Calculated properties

Formula; Symmetry; Functional; Remark; Mixing energy relative to Zn2CdHg2Se2Te3 and MgZn2Hg2Se2Te3 in the P1 structure [meV atom⁻¹]
MgZn4CdHg4Se4Te6; P1, triclinic; SOGGA11-X; doubtful: it includes the strain energy of another functional's geometry; -2.565